DFT results

SiO2 on (001) silicon, O atom (bonded to 2 Si at 1.64 to 1.66 Å with an angle of 134°; 2.7 Å from the defect's centre; 3.1 Å into the amorphous SiO2 from the interface) at an O vacancy (charge 0; 5.3 Å into the amorphous SiO2 from the interface) in a stack / HSE06 (remark: one small model of the interface) / q_O (IAO, ground state): -0.91 e
a-ZrO2/a-Al2O3 stack, O atom (bonded to 2 Al at 1.73 to 1.76 Å with an angle of 115°; 3.3 Å from the defect's centre; 4.7 Å into the amorphous Al2O3 from the interface) at an O vacancy (charge 0; 5.2 Å into the amorphous Al2O3 from the interface) in a stack / HSE06 (remark: one small model of the interface) / q_O (IAO, ground state): -0.92 e
a-HfO2/a-SiO2 stack, O atom (bonded to 1 Si at 1.64 Å and 2 Hf at 2.12 to 2.31 Å; 2.6 Å from the defect's centre; 0.2 Å into the amorphous SiO2 from the interface) at interstitial H (charge -1; 0.5 Å into the amorphous SiO2 from the interface) in a stack / HSE06 (remark: one small model of the interface; includes a wider rearrangement of the stack) / q_O (IAO, ground state): -0.87 e
HfO2/nitrided SiO2/Si(001), O atom (bonded to 2 Si at 1.62 to 1.63 Å with an angle of 133°; 1.6 Å into the amorphous SiO2 from the SiO2/HfO2 interface nearest the channel's upper face) in a stack / HSE06 (remark: one small model of the interface) / q_O (IAO, ground state): -0.91 e